Calculated properties

* Ag1 Cs1 S3 Te1 (P2$_{1}$/c), Pb substitutional on Ag (Pb$_\text{Ag}$), 1 in 4: PET-OMat-S (machine-learned potential) substitution energy 0.10 eV
* ordered Cd$_{0.2}$Hg$_{0.4}$Zn$_{0.4}$Se (Imm2), (010) facet, 8.3 Å film: DFT (LDA) electron affinity 4.63 eV
* C1 N3 Nb2 Ti2 (P4mm), (110) facet, 4.3 Å film: N12 density of states within about 0.2 eV of the Fermi level 0.647 states/eV per atom
* Sr2Ir (Fm-3m), (110) surface, 7.6 Å film: DFT-r2SCAN surface energy 0.71 J/m2
* Al2 Co3 Mn1 (P4/mmm): PET-OMat-S (machine-learned potential) bulk modulus 177 GPa
* Ba1 Nb2 O6 (Pbam), (100) facet, 6.1 Å film: HSEsol ionization energy 6.69 eV
* Co3 Cr1 (I4/mmm): SevenNet-0 (machine-learned potential) elastic constant C44 95.56 GPa, Poisson's ratio (Hill average) 0.362, longitudinal speed of sound in a polycrystal 5.280 km/s, transverse speed of sound in a polycrystal 2.455 km/s, elastic Debye temperature 373.3 K
* La2Rh4AgSb3 (P-4m2), neutral La vacancy, 30-atom cell: DFT-r2SCAN density of states within about 0.4 eV of the Fermi level 0.603 states/eV per atom
* ordered BaSe$_{0.4}$S$_{0.4}$Te$_{0.2}$ (Immm): DFT-HSE06 volume 36.4 Å³/atom
* Al2 Si1 Te1 (I-42d): DFT (LDA) calculated band gap 0.95 eV
* Mn1 Ni1 Sn1 (F-43m): DFT-HSE06 (remark: doubtful: it includes the strain energy of another functional's geometry) energy of formation -0.23 eV/atom
* H2 I2 O3 Pb3 (P-1), neutral H vacancy (V$_\text{H}$), 40-atom cell, from the pure elements: DFT-HSE06 (remark: doubtful: it includes the strain energy of another functional's geometry) defect formation energy 2.57 eV
* C2 Nb4 P1 Zn1 (P-6m2), neutral P vacancy (V$_\text{P}$), 32-atom cell: DFT-r2SCAN mean outward shift of the defect site's first shell of neighbours 0.024 Å, largest shift of a host atom 0.060 Å
* Ba4AgAuO6 (Cmcm): vdW-DF-cx (remark: doubtful: it includes the strain energy of another functional's geometry) energy of formation -2.17 eV/atom
* Ni2 Pd1 Sc4 Zn1 (R-3m): PET-OMat-S (machine-learned potential) bulk modulus 98 GPa
* Al1 As1 In2 P2 (Cm), neutral antisite In on the Al sublattice (In$_\text{Al}$), 36-atom cell, from the pure elements: DFT-PBEsol defect formation energy 0.69 eV